Calculated properties

Formula & Case & Method & Adiabatic IE [eV] \\
\hline
gaseous AlFCl & name: chlorofluoroaluminium & CCSD(T)//ωB97X-D3(BJ) & 8.19 \\